Calculated properties

Crystal  System  Method  Remark  Quadrupole coupling C_Q of ¹⁷O [MHz]
a-InGaZnO₄ (cooling rate 3 K/ps)  O atom (bonded to 1 Ga and 2 Zn; 3.41 Å from the defect) at interstitial H (charge -1; as H on metal; nearest metals Ga at 1.6 Å, Zn at 2.0 Å, Zn at 2.4 Å, Ga at 3.1 Å and Zn at 3.1 Å)  HSE06 on r²SCAN geometries  such values missed their lab check; a learned potential made the glass; usually not the lowest form at this charge  -4.07